Calculated properties

* Hf2 Ru1 Ti2 (R-3m): HSE N(E) within ~0.2 eV of EF 0.385 states/eV per atom
* Al2 Bi2 Ga1 In1 P2 (Amm2): optB86b-vdW N(E) within ~0.4 eV of EF 0.097 states/eV per atom